Computed values

[r²SCAN+U] CaBi2MnO6 [R3]: rms thermal displacement of O atoms parallel to c at 298 K = 0.096 Å, O RMS displacement ⊥ c at 298 K = 0.098 Å